DFT (r2SCAN) run on PbCu2O3 [Cmme, No. 67] finished: spin polarisation of the current along its most favourable direction = 0.00 %, maximum altermagnetic splitting ΔE_max = 0.00 eV, mean altermagnetic band splitting = 0.000 eV, E(lowest non-altermagnetic order) − E(lowest altermagnetic order) = -8.4 meV per magnetic atom
DFT (r2SCAN) run on monoclinic NaNiO2 finished: theoretical density = 4.83 g/cm^3, E_hull (compound itself excluded from the hull) = -24 meV per atom, atomisation energy per atom = 4.26 eV per atom [measured: density 4.72 g/cm³ (monoclinic low-temperature form)]